DFT results

Task: estimate the r²SCAN+rVV10 result for the (110) face of gallium aluminum sulfide (GaAlS3) (space group Cc) (remark: may be polar).
Answer: surface energy 0.66 J/m2

Task: estimate the r²SCAN result for MnNaO6WY (space group P-1).
Answer: volume 11.7 Å³/atom

Q: What does r²SCAN+D4 give for CuGe4Hf3ScSe12 (space group P2_1)?
A: The density is 5.90 g/cm³ and the energy above competing phases is 30 meV/atom.

Task: estimate the HSE06 result for Ga3AlSbAs3 (space group Pmm2).
Answer: energy of formation -0.42 eV/atom

Q: What does r²SCAN+rVV10 give for InSbSe2 (space group R-3m)?
A: The energy of formation is -0.32 eV/atom.

Q: What does r²SCAN+rVV10 give for tin niobium sulfide (SnNb6S14) (space group R3)?
A: The net moment is 0.00 μB/atom.

Task: estimate the r²SCAN result for Ca4S2Si (space group Cmmm).
Answer: density 2.12 g/cm³, cohesive energy 4.04 eV/atom and states at Fermi level 0.371 per eV per atom

Q: What does r²SCAN give for Al3Cs6F14H4Rb3 (space group Immm)?
A: The bulk modulus is 35 GPa.

Task: estimate the r²SCAN result for a neutral O vacancy in strontium chromium tungsten oxide (Sr2CrWO6) (space group I4/m).
Answer: change of the net moment by a vacancy 0.00 μB

Task: estimate the r²SCAN result for the (001) face of scandium vanadium nitride (ScV2N) (space group P4/nmm).
Answer: surface energy 1.35 J/m2

Q: What does r²SCAN give for the (111) surface of Ca6HfO8 (space group Fm-3m)?
A: The surface energy is 1.60 J/m2.

Task: estimate the r²SCAN result for gallium aluminum oxide (GaAl5O9) (space group Cc).
Answer: shear modulus 152 GPa and Young's modulus 380 GPa